We ran r2SCAN with HSE06 band edges on Al replacing Zr in antiferroelectric O3PbZr (in the growth regime where the defect forms most readily) and found that its formation energy with Fermi level in mid gap is 0.31 eV.
We ran r2SCAN with HSE06 band edges on the As vacancy in AsBBa3O3 (P63/mmc, no. 194) (in the growth regime where the defect forms most readily) (remark: further charges may be stable) and found that its formation energy with Fermi level in mid gap is 0.46 eV.
We ran r2SCAN+rVV10 with HSE06 band edges on the S vacancy in GePdS2Se (C2/m, no. 12) (most favourable growth environment for this defect, position 4i, (x, y, z) = (0.13, 0, 0.96)) and found that its formation energy with Fermi level in mid gap is 1.77 eV.
When N replacing O in barium tin oxide (Ba4Sn3O10) (I4/mmm, no. 139) (growth environment most conducive to this defect, lattice site 4c (0, 0.5, 0)) is calculated with r2SCAN with HSE06 band edges, the formation energy with Fermi level in mid gap is 2.90 eV.
When Si replacing Ga in gallium aluminum arsenide (GaAl2As3) (Cc, no. 9) (in the growth regime where the defect forms most readily) is calculated with r2SCAN with HSE06 band edges (remark: further charges may be stable), the formation energy with Fermi level in mid gap is 0.46 eV.
When the Se vacancy in Ge2Se5Sr2 (P21/c, no. 14) (Wyckoff 4e, fractional coordinates (0.1, 0.09, 0.94), defect formation energy minimized over allowed chemical potentials) is calculated with r2SCAN+rVV10 with HSE06 band edges (remark: further charges may be stable), the formation energy with Fermi level in mid gap is 0.83 eV.
When Zn on Sc's site in rock-salt ScN (Fm-3m) (in the growth that favours it most) is calculated with r2SCAN with HSE06 band edges, the formation energy with Fermi level in mid gap is 2.17 eV.
We ran r2SCAN with HSE06 band edges on As replacing P in BaP2Si2 (P42mc, no. 105) (in the growth regime where the defect forms most readily) and found that its formation energy with Fermi level in mid gap is 0.10 eV.
We ran r2SCAN with HSE06 band edges on Sb on Ge's site in orthorhombic ZnGeN2 (Pna21) (in equilibrium with the phases into which the crystal would decompose) (remark: further charges may be stable) and found that its formation energy with Fermi level in mid gap is 2.11 eV.
We ran r2SCAN+rVV10 with HSE06 band edges on N on Te's site in InGa2Te3 (C2/m) (site 4i at 0.15 0 0.05, in the growth that favours it most) and found that its formation energy with Fermi level in mid gap is 2.10 eV.
We ran r2SCAN with HSE06 band edges on Si on P's site in Zn7P10 (Fdd2) (site 16b at 0.05 0.37 0.6, in the growth that favours it most) and found that its formation energy with Fermi level in mid gap is 0.93 eV.
We ran r2SCAN with HSE06 band edges on the Sb vacancy in BaNbO6Sb (P-31c, no. 163) (in the growth regime where the defect forms most readily) and found that its formation energy with Fermi level in mid gap is 6.04 eV.
When the Se self-interstitial in yttrium selenide (Y2Se3) (Fddd, no. 70) (in the growth regime where the defect forms most readily) is calculated with r2SCAN+rVV10 with HSE06 band edges (remark: further charges may be stable), the formation energy with Fermi level in mid gap is 1.10 eV.
We ran r2SCAN with HSE06 band edges on Se replacing P in molybdenum iron phosphide (MoFe2P12) (Pbcn, no. 60) (8d site (0.09, 0.44, 0.36), growth conditions most favorable to the defect) (remark: further charges may be stable) and found that its formation energy with Fermi level in mid gap is 0.70 eV.
We ran r2SCAN+rVV10 with HSE06 band edges on Sn replacing In in AgIn2PSe2 (I-4m2, no. 119) (in the growth regime where the defect forms most readily) and found that its formation energy with Fermi level in mid gap is 0.55 eV.
When an Al antisite on the Ca site in calcium aluminum telluride (CaAl2Te4) (P4/nbm, no. 125) (in the growth regime where the defect forms most readily) is calculated with r2SCAN+rVV10 with HSE06 band edges, the formation energy with Fermi level in mid gap is 1.69 eV.
We ran r2SCAN+rVV10 with HSE06 band edges on O replacing Te in cubic CdTe (in the growth regime where the defect forms most readily) and found that its formation energy with Fermi level in mid gap is 1.20 eV.
When N replacing O in ordered Mg0.5Cd0.5O (R3m, no. 160) (Wyckoff site 3a, (x, y, z) = (0, 0, 0.89), atomic chemical potentials minimizing the defect formation energy) is calculated with r2SCAN with HSE06 band edges, the formation energy with Fermi level in mid gap is 3.41 eV.
We ran r2SCAN with HSE06 band edges on an O antisite on the Cl site in Bi2ClErO4 (P4/mmm, no. 123) (in the growth regime where the defect forms most readily) and found that its formation energy with Fermi level in mid gap is 1.35 eV.
When N replacing O in spinel In2O4Zn (Fd-3m, no. 227) (in the growth regime where the defect forms most readily) is calculated with r2SCAN with HSE06 band edges, the formation energy with Fermi level in mid gap is 2.84 eV.
We ran r2SCAN with HSE06 band edges on the Mg vacancy in magnesium tantalum iridium antimonide (MgTa2Ir3Sb3) (Cc, no. 9) (in the growth regime where the defect forms most readily) and found that its formation energy with Fermi level in mid gap is 0.65 eV.
When an Al antisite on the In site in ordered In0.25Al0.75As (P-43m, no. 215) (in the growth regime where the defect forms most readily) is calculated with r2SCAN with HSE06 band edges, the formation energy with Fermi level in mid gap is -0.06 eV.
When Cu on Mg's site in CuMg2AlSe4 (I-42m) (in the growth that favours it most) is calculated with r2SCAN with HSE06 band edges (remark: further charges may be stable), the formation energy with Fermi level in mid gap is 0.10 eV.
We ran r2SCAN with HSE06 band edges on Sb on Si's site in BaRh2Si9 (C2/c) (site 4e at 0 0.75 0.25, in the growth that favours it most) (remark: further charges may be stable) and found that its formation energy with Fermi level in mid gap is 1.84 eV.
We ran r2SCAN with HSE06 band edges on La replacing Ca in C2CaN2S2 (C2/c, no. 15) (chemical potentials set by the host's decomposition products) (remark: further charges may be stable) and found that its formation energy with Fermi level in mid gap is 1.05 eV.
When Na replacing Mg in lithium magnesium bromide (Li2MgBr4) (Cmmm, no. 65) (in the growth regime where the defect forms most readily) is calculated with r2SCAN with HSE06 band edges (remark: further charges may be stable), the formation energy with Fermi level in mid gap is 0.16 eV.
We ran r2SCAN with HSE06 band edges on Pb replacing Bi in bismuth copper sulfide (BiCu3S3) (P212121, no. 19) (in the growth regime where the defect forms most readily) and found that its formation energy with Fermi level in mid gap is 0.14 eV.
When Cl replacing S in S2Sc2Te (Immm, no. 71) (in the growth regime where the defect forms most readily) is calculated with r2SCAN+rVV10 with HSE06 band edges (remark: further charges may be stable), the formation energy with Fermi level in mid gap is 0.22 eV.
When a H interstitial in Ge2Lu2O7 (P-1, no. 2) (in the growth regime where the defect forms most readily) is calculated with r2SCAN with HSE06 band edges, the formation energy with Fermi level in mid gap is 0.43 eV.
When the Cd vacancy in CdCu2SSe3Sn (Cm, no. 8) (in the growth regime where the defect forms most readily) is calculated with r2SCAN with HSE06 band edges (remark: further charges may be stable), the formation energy with Fermi level in mid gap is 1.35 eV.
We ran r2SCAN with HSE06 band edges on Li replacing Sn in rutile O2Sn (P42/mnm, no. 136) (in the growth regime where the defect forms most readily) (remark: further charges may be stable) and found that its formation energy with Fermi level in mid gap is 6.18 eV.
When Se vacancy in Ta2Pt3Se8 (Pbam) (site 4h at 0.07 0.37 0.5, in the growth that favours it most) is calculated with r2SCAN with HSE06 band edges, the formation energy with Fermi level in mid gap is 1.64 eV.